orthorhombic Sn3KP3 (Pnma, no. 62), -3.6% uniaxial strain along [010] by DFT-PBE => longest distance from K to its first shell of neighbours 3.443 Å, mean transverse strain 1.521 %
orthorhombic RbK5S6 (Amm2, no. 38), -1.5% biaxial strain in the (100) plane by DFT-PBE => longest distance from K to its first shell of neighbours 3.337 Å, strain normal to the (100) plane 1.378 %